Si(111) with a monolayer of H (one on each outermost Si atom), etch step (*Si)SiHCl2 + HCl(g) → *SiH + SiHCl3(g) (HCl breaking the last Si-Si back bond), cell area 1.15 nm²; HSE06-D3(BJ)//r²SCAN+rVV10 (remark: r2SCAN+rVV10 missed its lab check on barriers); activation barrier (from the adsorbed state): 1.66 eV; transition-state energy (relative to the separated reactants): 1.42 eV; reverse barrier (from the adsorbed products): 2.14 eV; overall barrier (largest rise from any state to a later one, desorption included): 1.66 eV
amorphous SiO2 slab carrying 4.1 F atoms per nm² of surface, etch step (*O)SiF3 + ClF3(g) → *OClF2 + SiF4(g) (ClF3 breaking the last Si-O back bond; once the site has reacted with 1 HF), Si site, reactant r(Si-F) = 1.56, 1.57, 1.57 Å and r(Si-O) = 1.61 Å, rupture of the 1.61 Å bond, A_cell = 1.45 nm²; RPBE//r²SCAN+rVV10 (remark: r2SCAN+rVV10 missed its lab check on barriers; a lower path may exist; one patch of a glass that a learned potential made; one site of one small amorphous model; the surface is metastable, as it has a lower form); activation barrier (from the adsorbed state): 0.73 eV; transition-state energy (relative to the separated reactants): 0.99 eV; overall barrier (largest rise from any state to a later one, desorption included): 0.99 eV